Computed values

[r²SCAN+rVV10] cerussite (PbCO3) (space group Pnma), (101) surface: surface formation energy = 0.4 J/m²